r2SCAN+rVV10 run on O3 adsorbed on bare GaP(110), coverage 0.80 per nm², reacted: split into O (on Ga and P), PO (with P from the surface, on Ga) and O (on Ga), 2 O-O bonds opened finished: net Bader charge on the adsorbate's original atoms = -4.23 e, vacuum level shift on adsorption = -0.07 eV
r2SCAN+rVV10 run on MoCl5 on the clean Ta-terminated (0001) surface of θ-TaN, coverage 1.12 per nm², reacted: split into MoCl2 (on Ta) and 3 × Cl (on Ta), 3 Mo-Cl bonds opened (remark: the surface is metastable, as it has a lower form) finished: net Bader charge on the adsorbate's original atoms = -3.06 e, work function change on adsorption = -0.29 eV, magnitude of the adsorbate's Hirshfeld spin moment = 0.00 μB